formula & system & method & remark & quadrupole coupling C_Q of ¹¹⁵In [MHz] \\
\hline
a-InGaZnO4 & In atom (bonded to 5 O at 2.00 to 2.38 Å), pristine structure from quench run 3 & LAK on r2SCAN geometries & such values missed their lab check, which had only other elements; a learned potential made the glass & 221 \\